First-principles data

BLYP predicts that TaPd intermetallic [P4/nmm, tetragonal] has a calculated band gap of 0.00 eV.

revTPSS gives ScCu₄Sn intermetallic [F-43m, cubic] a calculated band gap of 0.00 eV.

HISS+SOC predicts that Mg2AgF5 [Cmcm] (+1% biaxial strain in the (001) plane) has a calculated band gap of 5.26 eV.

HSE06+D3 gives carbon dioxide [P4₂/mnm, tetragonal] (at 1.5 GPa) a calculated band gap of 8.40 eV.